| compound | system | functional | remark | ¹⁷O C_Q [MHz] |
|---|---|---|---|---|
| InGaZnO4 quenched into the amorphous state at 3 K ps⁻¹ | O atom (bonded to 3 In and 1 Ga at 1.90 to 2.23 Å), non-defective cell, melt-quench realization 1 | r2SCAN with semicore states | such values missed their lab check; a learned potential made the glass; the sign means little, as η is near 1 | -2.98 |